Compound  Symmetry  Case  Method  Remark  Result
TiN(111)/orthorhombic Hf0.5Zr0.5O2/TiN(111) stack with 5.6 additional O atoms per nm²  -  O atom (bonded to 2 Ti at 2.22 to 2.26 Å, 2 Hf at 2.26 Å and 1 La at 2.44 Å; bonded to the added La; 1.6 Å into the orthorhombic Hf0.5Zr0.5O2 from the electrode's outer plane that the polarization points towards) at La on Ti's site (0.3 Å outside the electrode's outer plane that the polarization points towards) in a stack  r2SCAN ΔSCF  atoms' shifts narrowly missed their lab check; one small model of the interface; the oxide has a head-to-head domain wall; the oxide's binding energies are probably too high  O 1s BE (vs. EF, calibrated to one measured line) 531.08 eV
metathesis reaction Mo(CH2CHCH2)4 + AlCl3 → Mo(CH2CHCH2)3Cl + Al(CH2CHCH2)Cl2 in the gas phase  -  -  r2SCAN-D4 on a saddle from the learned potential OrbMol-v2  not checked against measurements; DFT didn't confirm this saddle  ΔEel(separated reactants → TS) for step 1 of 2 on the singlet potential energy surface -25.2 kJ/mol
ZnF2(110) with one added ZnF2 unit  -  reaction Zn* + F* + Si(CH3)3(OCH3)(g) → Zn(OCH3)* + SiF(CH3)3(g) at the added Zn atom (originally bonded to 5 F), 1.65 nm² cell  HSE06-D3(BJ)//r2SCAN+rVV10  not checked against measurements  ligand-uptake reaction energy -0.43 eV
amorphous SiO2 with a free OH density of 1.4 nm⁻²  -  etch step (*O)Si(OH)3 + H2O(g) → *OH + Si(OH)4(g) (H2O breaking the last Si-O back bond; once the site has reacted with 2 H2O), Si site, reactant r(Si-O) = 1.61, 1.63, 1.63, 1.63 Å, rupture of the 1.63 Å bond, A_cell = 1.45 nm²  rev-vdW-DF2//r2SCAN+rVV10  r2SCAN+rVV10 missed its lab check on barriers; one patch of a glass that a learned potential made; one site of one small amorphous model; the reference surface relaxed to a lower form; the surface is metastable, as it has a lower form  energy barrier from the adsorbed reactants to the transition state 1.51 eV; transition state energy ETS referenced to the free reactants 0.83 eV; reverse activation energy relative to the adsorbed products 1.02 eV; overall Ea (max. rise from any state to a later one, incl. desorption) 1.57 eV
clean monoclinic ZrO2(001) slab  -  C atom (in CH3O; bonded to 3 H and O) of reacted MeOH (split into CH3O (on Zr) and H (on O)), at a coverage of 0.93/nm²  HSE06 ΔSCF on r2SCAN+rVV10 geometries  not checked against measurements; the surface is metastable, as it has a lower form; other products may be lower  C 1s BE shift referenced to C with 3 H and one O as bonded neighbours in methanol vapour -0.78 eV
amorphous oxide with a metal composition of In:Ga:Zn = 1:2:1  -  O atom (bonded to 1 In, 2 Ga and 1 Zn at 1.88 to 2.21 Å), pristine structure from quench run 6  r²SCAN  such values missed their lab check; a learned potential made the glass; the sign means little, as η is near 1  ¹⁷O C_Q -2.41 MHz; ηQ 0.96
silicon (100) surface in the 2×1 reconstruction with one chlorine atom at each end of every dimer  -  etch step ClF(g) → Cl (on the site's neighbour Si and a further Si) + F (on the site's own Si), with the surface's Si-Si parted, and Si-Cl formed (the first reaction of ClF near the Si-Si dimer bond of (*Si)2(*SiCl)SiCl), 1.18 nm² slab model  r2SCAN+rVV10  its k-points omit Γ, so the gap may be too wide  E_HOMO − E_vac of the slab before reaction -6.21 eV; E_LUMO (slab, before reaction, vs. vacuum) -4.71 eV
bare hexagonal La2O3(0001)  -  ordered monolayer of the amine C6H7N (R-NH2 → RNH2*, R = phenyl), 3.74 molecules per nm², 2 per cell  rev-vdW-DF2  not checked against measurements  grafting energy per molecule from the vapour onto the ungrafted surface (favourable when negative) -0.99 eV; area-normalised energy of reaction between the uncoated substrate and the vapour (negative when exothermic) -3.7 eV/nm²
F-43m AlSb host with silicon incorporated at 3.12% of the antimony lattice positions (5.4×10²⁰ cm⁻³)  -  ordered doping with neutral centers, lattice parameters constrained to undoped r2SCAN+rVV10 values, excluding spin-orbit coupling  r²SCAN  not checked against measurements  Fermi energy below the valence band edge for jellium doping of the pure host to the same hole density 0.174 eV
amorphous In-Ga-Zn oxide (In:Ga:Zn = 1:1:2)  -  Ga atom (neighbours O at 1.82, 1.85 and 1.87 Å; H at 1.65 Å; nearest metal Ga at 3.00 Å; 1.65 Å from the defect) at an O vacancy holding two H (charge +2; as one H on metal and a hydroxyl; the missing O was bonded to 1 Ga and 2 Zn; nearest metals Ga at 1.9 Å, Zn at 2.0 Å, Zn at 2.5 Å, Ga at 3.3 Å and Zn at 3.4 Å)  HSE06 on r2SCAN geometries  such values missed their lab check; a learned potential made the glass  ⁷¹Ga quadrupole coupling C_Q (eQV_zz/h) -9.7 MHz; ηQ 0.40
amorphous CaMgSi2O6  -  reaction Ca-O + H2 → Ca-H + H-O of one molecule with one Ca-O bond, at one 2.24 Å bond picked for a low transition state, with the attacked Ca bonded to 5 O, and the leaving O to 1 Si, 1 Mg and 1 Ca at angles of 99° and 107° to the bond  r2SCAN+rVV10  this method missed its lab check on reaction energies; a learned potential made the glass; other bonds change too; the search is unsure in glasses with a metal; the attacked bond doesn't fully break  energy of reaction from the separated gas molecule and glass, negative when energetically favored 0.77 eV
B/P co-doped amorphous silica (3 B and 2 P per 14 Si, Si28B6P4O75 supercell)  -  reaction P=O + H2 → P(H)-OH of one molecule with one P=O bond, at one 1.46 Å bond picked for a low transition state, with the attacked P bonded to O at 1.46, O at 1.55, O at 1.57 and O at 1.57 Å, and the double bond's O to 1 P  r2SCAN on r2SCAN+rVV10 geometries  not checked against measurements; the glass is a bond-switching model  ΔE(free molecule + empty glass → pre-reaction complex) 0.31 eV
HfF4(-111) slab  -  reaction Hf(acac)2* + 2 F* → Hf vacancy + HfF2(acac)2(g) at a top Hf atom (originally bonded to 6 F), A = 1.78 nm² per surface cell  HSE06-D3(BJ)//r2SCAN+rVV10  not checked against measurements  etch product desorption energy 3.60 eV
IGZO  P2/m, #10  Mn(Ga) defect, Ga and Zn ordered in rows, charge -1, spin 5/2, about Cs symmetry, nucleus: Mn with 5 O at 2.06 to 2.27 Å, part of the defect and with the most spin  PBEsol on HSE06 geometries  transition-metal guests' couplings missed their lab check; the orbital term is left out, and may be large  isotropic part of the manganese-55 hyperfine interaction -118 MHz; dipolar part T of the ⁵⁵Mn hyperfine interaction (A∥ = a_iso + 2T) -0.66 MHz
intermetallic Al3Hf  I4/mmm, #139  free-standing 0.81 nm diameter [100] nanowire, D0₂₂ structure, 12 atoms per repeat, Al9Hf3, 300 K, current along the wire axis  RPBE on rescaled r2SCAN geometries  not checked against measurements; functionals differ widely on its moments  ballistic conductance Gb 5.41 G₀; area-specific ballistic conductance G_bal/A 0.784 ×10¹⁵ S/m²; area-normalized ballistic conductance relative to bulk 1.54; electrical conductivity normalized to the bulk value for the same constant relaxation time 1.00
ordered Sc0.125Al0.875N  Cm, #8  Pd(i) defect, ordered alloy  r²SCAN  -  net atomic charge of Pd from Bader analysis, defect charge state +4 0.76 e; net atomic charge of Pd from Bader analysis, defect charge state +3 0.51 e; net atomic charge of Pd from Bader analysis, defect charge state +2 0.26 e; net atomic charge of Pd from Bader analysis, defect charge state +1 -0.10 e; net atomic charge of Pd from Bader analysis, defect charge state 0 -0.54 e; net atomic charge of Pd from Bader analysis, defect charge state -1 -1.01 e
the gas-phase dissociative ionization e⁻ + TeH(NiPr2) → TeH⁺ + NiPr2 + 2 e⁻  -  -  B2GP-PLYP-D3(BJ)//ωB97X-D3(BJ)  not checked against measurements  reaction threshold energy from thermochemistry at 0 K 10.62 eV
ZnEt2 adsorbed on Ge(100)-(2×1), with one SH and one H on each dimer, and every SH on the same side of the row  -  coverage 0.78 per nm², reacted: split into ZnC2H6S (with SH from the surface, unbound) and C2H5 (on Ge), 1 Zn-C bond opened  HSE06-D3//r2SCAN+rVV10  not checked against measurements; other products may be lower  reaction energy for chemisorption from the gas, with reaction at the surface (negative = exothermic) -1.25 eV
amorphous In-Ga-Zn oxide (In:Ga:Zn = 3:2:1)  -  O atom (bonded to 2 In and 2 Ga at 1.89 to 2.21 Å), defect-free, quenched sample 6  r²SCAN  such values missed their lab check; a learned potential made the glass  ¹⁷O C_Q 2.12 MHz; ηQ 0.19
fluorinated In2O3(111) surface of the bixbyite phase at a F coverage of 3.4 nm⁻²  -  ligand transfer F* + SiCl4 → Cl* + SiFCl3, which hands Cl to a top In atom (originally bonded to 3 O and 3 F), A = 1.78 nm² per surface cell  rev-vdW-DF2//r2SCAN+rVV10  not checked against measurements; the reagent may bind far more strongly at the surface's O  pre-reaction adsorption energy, negative for a bound state -0.36 eV
the gas-phase ligand exchange Ti(CH3)Cl3 + SiH(CH3)3 → TiHCl3 + Si(CH3)4  -  -  transition-state theory with Eckart tunneling on r2SCAN-D4//ωB97X-D3(BJ)  not checked against measurements  log10(k∞/cm³ molecule⁻¹ s⁻¹) at 100 °C -31.8; log10(k∞/cm³ molecule⁻¹ s⁻¹) at 200 °C -28.5; log10(k∞/cm³ molecule⁻¹ s⁻¹) at 300 °C -26.3; log10(k∞/cm³ molecule⁻¹ s⁻¹) at 400 °C -24.7
aluminum  Fm-3m, #225  randomly placed S atoms on Al sites, N_defects/N_sites = 12.0/100  GGA-PBEsol  the lattice partly rebuilt itself on relaxing; a cell changed shape, which a film might not allow  N(EF) 0.37 states/(eV atom)
amorphous HfO2 (6.7 OH per nm²) after substitution of F for OH at 6.7 per nm²  -  recoil ejection of HfF from the surface, outward-normal kick to the whole HfF group, 2 Hf-O and 3 Hf-F bonds to the surface, Hf 1.90 Å below the highest atom, 1.19 nm² cell, 0 K  r2SCAN+rVV10 on r2SCAN geometries  not checked against measurements; a learned potential made the glass  ΔE for removal of neutral HfF to infinity (all atoms frozen) 20.31 eV
Rh(EtCp)(chd) adsorbed on Rh(211) precovered with 1.1 (EtCp) per nm²  -  1.78 nm² cell, chd: 1,3-cyclohexadiene  rev-vdW-DF2  this method missed its lab check on clean surfaces; an adsorbate's ring lies on the surface, and has nearly left its metal  E_ads (negative if bound) -3.24 eV; adsorption energy relative to that on the clean surface (positive = destabilized) 0.39 eV